Task: estimate the DFT (PBE) result for CuAu-ordered Ga2SbAs in P-4m2, No. 115.
Answer: mixing energy relative to GaAs and GaSb in the F-43m structure 30.56 meV/atom